Within Meep, on r2SCAN with the gap of HSE06, tetragonal Sc4TaV3Ir8Sb8 (P-4, No. 81) is found to have a wire-grid polarizer extinction ratio at 365 nm of 55.3 dB and a wire-grid transmission for the passed polarisation at 365 nm of 58 %.
The (110) surface of BiPtSe (P213) was studied in r2SCAN+rVV10, where its surface energy equals 0.8 J m⁻².
Within r2SCAN+rVV10, rhombohedral bismuth gallium selenide (BiGaSe2) (R-3m, No. 166) is found to have a crystal density of 7.15 g/cm3, a ΔE vs. competing phases of 157 meV per atom, an E_coh of 3.14 eV/atom and an electronic DOS g(EF) of 0.13 per eV per atom.
Within r2SCAN+rVV10, PbLaInTe3 (Imm2) is found to have a net magnetization of 0.0 μB per atom.